First-principles data

With r²SCAN, we obtain for sodium strontium oxide (Na2SrO2) in P-3m1 a net moment of 0.00 μB/atom. With r²SCAN, we obtain for Co2Ge in Pnma a net moment of 0.57 μB/atom. Calculations on the Sc-Au compound ScAu3 in Pm-3m with r²SCAN yield a net moment of 0.00 μB/atom. Calculations on Cd3Te2Se in Cc with HSE yield a net moment of 0.00 μB/atom. With r²SCAN, we obtain for Sr2Zn3As2O2 in I4/mmm a net moment of 0.00 μB/atom. With r²SCAN, we obtain for nickel palladium silicide (NiPdSi2) in Pmc21 a net moment of 0.00 μB/atom. With r²SCAN, we obtain for the Sc-Co-Sn compound Sc3Co8Sn in R3m a net moment of 0.92 μB/atom. With r²SCAN+rVV10, we obtain for half-Heusler LaPdBi a net moment of 0.00 μB/atom. Calculations on digenite (Cu9S5) with r²SCAN yield a net moment of 0.00 μB/atom. Calculations on titanium niobium carbide (Ti3NbC4) in Pm-3m with r²SCAN yield a net moment of 0.00 μB/atom. With r²SCAN, we obtain for Sc2InN in P63/mmc a net moment of 0.00 μB/atom. Calculations on sodium cuprate(III) (NaCuO2) in Cmcm with r²SCAN+U yield a net moment of 0.00 μB/atom. Calculations on In5As3S3 in Pmm2 with r²SCAN+rVV10 yield a net moment of 0.00 μB/atom. Calculations on Ti2NbZn in F-43m with r²SCAN (remark: the magnetic order is undecided) yield a net moment of 0.61 μB/atom. With r²SCAN, we obtain for SbO2(OH) in Fdd2 a net moment of 0.00 μB/atom. With r²SCAN, we obtain for Hf5B6 in Cmmm a net moment of 0.00 μB/atom.